crystal	space group	system	theory	remark	result
B19 Mg0.5Cd0.5	-	short axis b, intermediate axis a, long axis c	PBEsol + Boltzmann transport with electron-phonon scattering	the same calculation in r2SCAN missed its lab check	a-axis phonon-limited resistivity at 295 K 6.13 uOhm cm; phonon-limited electrical resistivity along b at 295 K 5.12 uOhm cm; ρph along the c axis at 295 K 7.56 uOhm cm; electron-phonon resistivity ρe-ph at 295 K (inverse of the orientationally averaged conductivity) 6.11 uOhm cm; EMFP at 295 K (ρλ product / phonon-limited resistivity) 19.4 nm
rocksalt YBi	Fm-3m	-	r2SCAN + Boltzmann transport with electron-phonon scattering	this method missed its lab check; without dispersion, so weakly bound layers or chains may lie too far apart	phonon-limited electrical resistivity at 295 K 27.7 uOhm cm; EMFP at 295 K (ρλ product / phonon-limited resistivity) 28.9 nm
fluorite-type AuGa2	-	-	RPBE + Boltzmann transport with electron-phonon scattering	the same calculation in r2SCAN missed its lab check	phonon-limited electrical resistivity at 295 K 11.8 uOhm cm; EMFP at 295 K (ρλ product / phonon-limited resistivity) 8.90 nm
CaCu2Si2	I4/mmm	-	r2SCAN + Boltzmann transport	this method missed its lab check	a-axis phonon-limited resistivity at 295 K 9.51 uOhm cm; ρph along the c axis at 295 K 6.82 uOhm cm; phonon-limited electrical resistivity at 295 K, averaged over directions 8.41 uOhm cm
AuCu3-type LaTl3	-	-	PBEsol + Boltzmann transport with electron-phonon scattering	the same calculation in r2SCAN missed its lab check	phonon-limited electrical resistivity at 295 K 19.4 uOhm cm; EMFP at 295 K (ρλ product / phonon-limited resistivity) 6.68 nm
L10 PdHg	-	-	RPBE + Boltzmann transport with electron-phonon scattering	the same calculation in r2SCAN missed its lab check	a-axis phonon-limited resistivity at 295 K 6.69 uOhm cm; ρph along the c axis at 295 K 3.45 uOhm cm; electron-phonon resistivity ρe-ph at 295 K (inverse of the orientationally averaged conductivity) 5.09 uOhm cm; EMFP at 295 K (ρλ product / phonon-limited resistivity) 25.3 nm
trigonal BaSi2	-	-	PBEsol + Boltzmann transport with electron-phonon scattering	the same calculation in r2SCAN missed its lab check	a-axis phonon-limited resistivity at 295 K 22.3 uOhm cm; ρph along the c axis at 295 K 39.8 uOhm cm; electron-phonon resistivity ρe-ph at 295 K (inverse of the orientationally averaged conductivity) 26.2 uOhm cm; EMFP at 295 K (ρλ product / phonon-limited resistivity) 7.82 nm
TiN	-	-	r2SCAN + Boltzmann transport with electron-phonon scattering	this method missed its lab check	phonon-limited electrical resistivity at 295 K 16.4 uOhm cm; EMFP at 295 K (ρλ product / phonon-limited resistivity) 3.67 nm
LuNi2Si2	I4/mmm	-	PBEsol + Boltzmann transport	the same calculation in r2SCAN missed its lab check	a-axis phonon-limited resistivity at 295 K 19.9 uOhm cm; ρph along the c axis at 295 K 11.1 uOhm cm; phonon-limited electrical resistivity at 295 K, averaged over directions 15.7 uOhm cm
Ru2B3	P63/mmc	-	r2SCAN with spin–orbit coupling + Boltzmann transport	the same calculation in r2SCAN missed its lab check	a-axis phonon-limited resistivity at 295 K 4.27 uOhm cm; ρph along the c axis at 295 K 8.53 uOhm cm; phonon-limited electrical resistivity at 295 K, averaged over directions 5.12 uOhm cm
LaNi2Si	R-3m	-	PBEsol + Boltzmann transport	the same calculation in r2SCAN missed its lab check	a-axis phonon-limited resistivity at 295 K 14.1 uOhm cm; ρph along the c axis at 295 K 46.7 uOhm cm; phonon-limited electrical resistivity at 295 K, averaged over directions 18.4 uOhm cm
HfCo2Si2	I4/mmm	-	r2SCAN + Boltzmann transport with electron-phonon scattering	this method missed its lab check	a-axis phonon-limited resistivity at 295 K 17.9 uOhm cm; ρph along the c axis at 295 K 7.39 uOhm cm; electron-phonon resistivity ρe-ph at 295 K (inverse of the orientationally averaged conductivity) 12.2 uOhm cm; EMFP at 295 K (ρλ product / phonon-limited resistivity) 10.1 nm